DFT results

- wurtzite-type GaN with Sc substituting 16.7% of the cations in c-axis-oriented columns, zero stress, Ga₄₀Sc₈N₄₈ supercell, homogeneous polarization switching via the layered hexagonal phase: r2SCAN+rVV10 (remark: not checked against measurements) switching barrier 344.0 meV per formula unit, energy of the reversed state relative to the start, with the dopants left in place -0.1 meV per formula unit
- wurtzite AlN with Ca on 8.33% of the cation sites and Si on 8.33% of the cation sites, (0001) film at -2% biaxial strain, one quasi-random Al40Ca4Si4N48 cell, lowest unconstrained path found for polarization reversal in 48 formula units: r²SCAN (remark: not checked against measurements) switching barrier 86.8 meV per formula unit